Calculated properties

Crystal; Method; Remark; Result
reaction Ti(N(CH3)2)2(Cp)* → Ti(N(CH3)2)2* + (Cp)* on Al-terminated γ-TiAl(110); rev-vdW-DF2; "the saddle has no imaginary mode on a rigid slab; DFT didn't follow the whole path"; "Ti-C distance in the transition state (breaking bond) 4.20 Å; net Bader charge on the adsorbate in the transition state -1.28 e; zero-point correction to the forward barrier -0.13 eV"
the reaction Ti(C6H6)* → Ti* + C6H6* on Al-terminated Al3Ti(110); rev-vdW-DF2; the saddle has no imaginary mode on a rigid slab; "Ti-C distance in the transition state (breaking bond) 3.85 Å; net Bader charge on the adsorbate in the transition state 0.35 e; zero-point correction to the forward barrier 0.00 eV"
reaction Ti(CH3)2(Cp)* → Ti(CH3)(Cp)* + CH3* on N/Ti-terminated TiN(100); rev-vdW-DF2; -; "Ti-C distance in the transition state (breaking bond) 3.67 Å; magnitude of the transition state's imaginary frequency (rigid slab) 183 cm-1; net Bader charge on the adsorbate in the transition state -0.41 e; zero-point correction to the forward barrier -0.07 eV"